When In2GaN2As [P3m1] is calculated with GGA-PBE, the average volume per atom is 18.4 Å³/atom.